- BN [F$\bar{4}$3m], $\mathrm{C_{i}}$ defect, q = +1, spin S = 1/2: DFT-PBEsol (remark: from a small supercell, whose images affect the defect strongly) shortest C–N interatomic distance 1.23 Å, bond-stretching force constant k between C and its nearest N neighbor 71.5 eV/Å², nearest-neighbor C–B distance (2 B atoms) 1.51 Å, longitudinal force constant Φ$_L$(C–B) for the 2 B atoms nearest to C 20.1 eV/Å²
- tetragonal (P42/nmc) phase of HfO$_2$ doped with Ca on 3.12% of cation sites, with 1.56% of the O sites vacant for charge compensation, epitaxial constraint: polar phase (111), biaxial strain -2%, orientation of lowest energy for this phase, 1 SQS, Hf$_{31}$CaO$_{63}$: DFT-r2SCAN (remark: not checked against measurements; the tetragonal cell is distorted, and is tetragonal only on average) calculated band gap (counting any defect levels) 4.63 eV
- wurtzite AlN with Y on 8.33% of the cation sites, with the dopants confined to every second basal plane, stress-free, Al44Y4N48 cell: r2SCAN+rVV10 effective coordination number of aluminum 4.0, average bond length of Al 1.899 Å, effective coordination number of yttrium 4.1, average bond length of Y 2.195 Å, effective coordination number of nitrogen 3.8, average bond length of N 1.906 Å
- H_i defect in amorphous In-Ga oxide, cation ratio In:Ga = 1:2, average over 6 sites with 2 In around the site: DFT-HSE06 (remark: a learned potential made the glass; not checked against measurements; in r2SCAN it would probably ionise first at some sites) smallest activation energy for an elementary H jump between metal cations, charge state -1 0.84 eV
- CHCN* dissociation into CH* and CN* on Co(0001): rev-vdW-DF2 (remark: not checked against measurements) ΔE of reaction with adsorbates at infinite separation -0.37 eV
- one N atom replacing one O atom in amorphous In-Zn oxide (In:Zn atomic ratio 1:1), site: O, original first shell: 3 Zn at 1.97/1.98/2.02 Å + 1 In at 2.21 Å: HISS (remark: a learned potential made the glass; not checked against measurements, and a related check on crystals missed; one site in one model) O vacancy filling energy relative to ½N$_2$ (q = 0 empty, q = -1 filled, E$_F$ at the CBM, negative if exothermic) -0.28 eV, O vacancy filling energy relative to ½N$_2$ (q = +2 empty, q = -1 filled, E$_F$ at the CBM, negative if exothermic) 0.08 eV
- *Ir(CH$_2$CHCCH$_2$) → *Ir + *CH$_2$CHCCH$_2$ on Ir(111): optB88-vdW//rev-vdW-DF2 (remark: the same calculation in rev-vdW-DF2 missed its lab check) E$_a$ from the adsorbed reactant 0.54 eV
- gaseous GaCl2(thf), name: dichloro(tetrahydrofuran)gallium: ωB97M-V//ωB97X-D3(BJ) (remark: not checked against measurements) AEA to a weakly bound anionic complex of fragments 2.63 eV
- reaction vtms* → Si(CH3)2(CHCH2)* + CH3* on Cu(111), vtms: vinyltrimethylsilane, SiC5H12: rev-vdW-DF2 (remark: not checked against measurements) ΔE of reaction with adsorbates at infinite separation 0.35 eV
- the gas-phase reaction NiBr2 → NiBr + Br: PBE0-D3(BJ) interatomic distance from nickel to the bromine atom of the leaving ligand in the reactant 2.190 Å, total Mayer-Wiberg bond order to the leaving ligand 0.77, relaxed force constant of the bond that breaks 224 N/m, q$_{Bader}$(leaving ligand) in the reactant -0.47 e, electronic dissociation energy to unrelaxed fragments 336 kJ mol⁻¹
- YPt$_2$B (yttrium platinum boride) [P6$_2$22], geometry optimized at the r²SCAN level: DFT-HSE06 ⟨v$_F$⟩ 3.64 ×10⁵ m/s
- α-cristobalite SiO2(101) with 4.9 single silanols per nm², reaction O-MoCl4* + HCOOH → O-MoCl3(O2CH)* + HCl (co-reactant's ligand exchange; following O-H* + MoCl5 → O-MoCl4* + HCl; the grafted Mo is bonded to one O of the surface), 1.63 nm² cell: r2SCAN+rVV10 (remark: not checked against measurements) adsorption energy before reaction, E(adsorbed) − E(separated) -0.94 eV, energy of reaction between isolated reactants and isolated products -0.18 eV, reaction energy excluding product desorption (separated reactants to adsorbed products) -0.24 eV
- wurtzite OZn [P6$_3$mc], $\mathrm{V_{Zn}}$–$\mathrm{Al_{Zn}}$ center, charge 0, spin 1/2, about C1 symmetry, nucleus: Al with 4 O at 1.73 to 1.80 Å, part of the defect, 5.26 Å from the atom with the most spin: DD-PBE0 on HSE06 geometries ²⁷Al quadrupolar coupling constant -6.18 MHz, net spin within the atom's Voronoi cell 0.000 electrons
- one N atom replacing one O atom in a-InGaZnO$_4$ at a reduced density of 5.24 g/cm³, charge -1, as a nitride ion, with N bonded to Ga at 1.88 Å, Zn at 1.98 Å, In at 2.09 Å, In at 2.14 Å: DFT-r2SCAN (remark: a learned potential made the glass) highest harmonic wavenumber of the defect with the host atoms frozen 680 cm⁻¹, net Bader charge of that nitrogen atom -1.52 e
- the gas-phase reaction SnH2(C2H4) → SnH2 + C2H4: a collision-limit estimate on ωB97M-V//PBE0-D3(BJ) (remark: not checked against measurements) log₁₀ of the upper-bound high-pressure-limit rate coefficient in s⁻¹ at 200 °C 11.2, log₁₀ of the upper-bound high-pressure-limit rate coefficient in s⁻¹ at 300 °C 12.2, log₁₀ of the upper-bound high-pressure-limit rate coefficient in s⁻¹ at 400 °C 12.8
- gaseous SbCl2(NMe2)⁺, doublet, cation of: dichloro(dimethylamido)antimony: ωB97X-D3(BJ) zero-point energy correction 2.269 eV
- reaction of MoOF$_4$ with HCl to form MoOClF$_3$ and HF in the gas phase: CCSD(T)//ωB97X-D3(BJ) (remark: the same calculation in ωB97M-V missed its lab check on transition metals' reaction enthalpies) molar reaction enthalpy Δ$_r$H at T = 298 K 15.1 kJ mol⁻¹
- hydroxylated α-Al2O3(0001), with 15.3 bridging OH per nm², Mg atom (bonded to 5 C, and to 2 O of the surface) of intact adsorbed MgCp2, coverage 0.73 per nm²: r2SCAN+rVV10 (remark: partly dissociated, with a bond stretched by over 18%) Mg-C bond length (min) 2.44 Å, longest Mg–C bond length 2.54 Å, minimum Mg–O bond distance to the substrate 2.09 Å, Mg-O bond length to surface (max) 2.13 Å, height h above the top non-H atom of the adsorbate-free slab 1.8 Å
- MoO(C$_2$H$_5$)Cl$_2$ + H → MoOCl$_2$ + C$_2$H$_6$ reaction with all species adsorbed on Mo(110): rev-vdW-DF2 (remark: the saddle is only one stage's, and another may be higher; DFT didn't follow the whole path) Mo–C distance in the transition state, breaking bond 2.55 Å, C-H bond length in the transition state (forming bond) 1.45 Å, absolute value of the transition-state imaginary frequency, frozen slab 953 cm⁻¹, net atomic Bader charges summed over the adsorbate in the transition state -1.95 e, ΔZPE‡ (forward) -0.01 eV
- gas-phase dissociative electron attachment e⁻ + SnHMe3 → SnHMe2⁻ + CH3: CCSD(T)//ωB97X-D3(BJ) (remark: not checked against measurements) thermodynamic energy threshold E$_{thr}$ at 0 K 1.33 eV
- gas-phase HCl activation by Co(CO)$_2$(NO) through oxidative addition to yield CoHCl(CO)$_2$(NO): transition-state theory with Eckart tunneling on ωB97M-V//ωB97X-D3(BJ) (remark: this method missed its lab check on rates; spin-contaminated; may be far slower at low pressure) log10 k at 100 °C (high-pressure limit, k in cm³ molecule⁻¹ s⁻¹) -16.5, log10 k at 200 °C (high-pressure limit, k in cm³ molecule⁻¹ s⁻¹) -15.8, log10 k at 300 °C (high-pressure limit, k in cm³ molecule⁻¹ s⁻¹) -15.3, log10 k at 400 °C (high-pressure limit, k in cm³ molecule⁻¹ s⁻¹) -15.0
- Au on W's site in free-standing monolayer 2H-WS2: DFT-HSE06 (remark: such values missed their lab check) (−/2−) CTL above the VBM 2.74 eV, (−/2−) CTL below the CBM -0.37 eV, charge-state transition energy E(-1/-2) on the absolute vacuum scale -3.38 eV
- intermetallic PdBi [P6$_3$/mmc], geometry optimized at the r²SCAN level: DFT-r2SCAN Sharvin conductance per unit area through the (0001) plane 0.699 ×10¹⁵ S/m², Sharvin conductance per unit area through the (10$\bar{1}$0) plane 0.737 ×10¹⁵ S/m², Sharvin conductance per unit area through the (11$\bar{2}$0) plane 0.762 ×10¹⁵ S/m², Sharvin conductance per unit area through the (10$\bar{1}$1) plane 0.717 ×10¹⁵ S/m²
- [Ta(C$_5$H$_7$O$_2$)(OH)$_4$]⁰(aq), octahedral, singlet, ligand bound by 2 carbonyl O; ligand, in any protonation state: acetylacetonate: ωB97M-V/SMD//B3LYP-D4 with no outer waters orbital energy of the HOMO -9.179 eV, LUMO eigenvalue (state may have diffuse character) 0.212 eV, Gibbs energy of solvation in a continuum solvent -89.5 kJ mol⁻¹, dipole moment 9.71 D
- wurtzite GaN co-doped with Ca (16.7% of cation sites) and Hf (16.7% of cation sites), (0001) growth plane, 0% biaxial strain, disorder represented by a single quasi-random Ga$_{32}$Ca$_8$Hf$_8$N$_{48}$ supercell: r2SCAN+rVV10 (remark: this method missed its lab check) in-plane optical dielectric constant (perpendicular to c) 5.79, extraordinary component of the high-frequency dielectric tensor, E ∥ c 5.91
- decomposition of surface-bound RuF3 to RuF2* and F* on Ru/Si-terminated CsCl-type RuSi (110): optB88-vdW//rev-vdW-DF2 (remark: this method puts whole depositions too far uphill) ΔE of reaction with adsorbates at infinite separation -0.52 eV
- bare TiO$_2$ anatase (001), etch step CHF3(g) → CF2 (near the surface, with no covalent bond to it) + F (on 1 Ti) + H (on 1 O) (CHF3 breaking its C-F bond), 1.28 nm² surface cell: HSE06-D3(BJ)//r2SCAN+rVV10 (remark: not checked against measurements) E$_{ads}$ of the reactant prior to reaction (more negative = stronger binding) -0.56 eV, reaction energy with the separated reactants as the zero of energy -0.06 eV
- Ru on the Cu site at the (101)[010] symmetric tilt grain boundary of θ-CuAl$_2$, with 4.34 solute atoms per square nanometre: LAK + Landauer transport (remark: the same calculation in r2SCAN missed its lab check on pure metals' clean boundaries; a lower structure of the clean boundary exists; may not be converged) increase in resistance-area product over the clean boundary 0.826 fΩ m², specific resistance (resistance × area) 1.50 fΩ m², mean electron reflection probability 59.0 %, specific Landauer conductance (per unit area) 0.3927 ×10¹⁵ S/m²
- pristine (010) facet of Pnma NiSi (smallest lattice constant b), Cl atom (in Cl3Si; bonded to Si; one of 2 alike) of reacted SiCl4 (split into Cl3Si (on Ni and Si) and Cl (on Si)), at a coverage of 0.89/nm²: r2SCAN ΔSCF on r2SCAN+rVV10 geometries (remark: not checked against measurements; the thin slab distorts; the surface is metastable, as it has a lower form; other products may be lower) Cl 2p3/2 binding energy shift relative to Cl bonded to Si in gas-phase SiCl$_4$ (work function of the adsorbate-free surface added) -2.35 eV, Cl 2p3/2 initial-state shift vs. Si-bound Cl in SiCl$_4$(g), adsorbate-free surface work function added -0.32 eV, screening term in ΔE$_B$(Cl 2p3/2) relative to Si-bound Cl in SiCl$_4$(g), with the adsorbate-free work function φ added to the Fermi-referenced E$_B$ -2.03 eV
- W (110), bare, inhibitor layer of methoxytrimethylsilane (bound by SiMe3(OMe) → SiC4H11O* + ½ H2), 1.48 nm² surface unit cell, packing density 0.7 molecules/nm²: r2SCAN+rVV10 fractional surface coverage by the molecules' van der Waals spheres 0.25, largest opening diameter 8.1 Å, ⟨z$_{top}$⟩ of the adsorbed molecules relative to the surface 5.4 Å
- first intermediate in the aqueous cleavage of the Si-N bond of Si(NH2)3-N(SiH3)2 (a cluster model of silicon nitride) by water (helped by H2PO4⁻), 3 further explicit waters, etchant at 1 mol/L, associative path; at this point: adduct: ωB97M-V/SMD//B3LYP-D4 WBI(Si–N_leaving) 0.67, central Si atomic charge (IAO) 1.70 e, IAO charge on the leaving N -1.33 e, WBI(Si–O, new bond) 0.45
- antipolar orthorhombic (Pbca) Hf0.5Zr0.5O2 with Al on 6.25% of the cation sites and compensating vacancies on 1.56% of the O sites, clamped to the polar phase's (001) plane at -1% biaxial strain, in its own lowest orientation, one quasi-random Hf15Zr15Al2O63 cell: r2SCAN+rVV10 effective coordination number of oxygen 3.3, average bond length of O 2.112 Å